Calculated properties

1. tantalum hemicarbide (space group No. 164), vacancy-assisted Sn migration, replacing tantalum, with a tantalum-site vacancy as its partner: r²SCAN Sn magnetic moment in the lowest-energy configuration 0 Bohr magnetons, ΔV$_{rel}$ (ground state) 2.0 Å^3, shortest Sn–Ta interatomic distance in the most stable configuration 2.76 Å, shortest Sn–C interatomic distance in the most stable configuration 2.98 Å
2. amorphous indium gallium zinc oxide with an atomic ratio of In:Ga:Zn = 3:2:1, O atom (bonded to 3 In at 2.05 to 2.28 Å), quenched sample no. 5, free of defects: LAK on r2SCAN geometries (remark: such values missed their lab check; a learned potential made the glass) C_Q(¹⁷O) 4.54 MHz